{"compound": "AlMn2Ti", "space_group": "P4/mmm, tetragonal", "system": "neutral Ti_Al, 32-atom cell", "method": "PBEsol+DMFT", "maximum PM-phase persistent d-shell moment [μB]": 1.589, "highest instantaneous on-site magnetic moment of the d electrons [μB]": 2.448}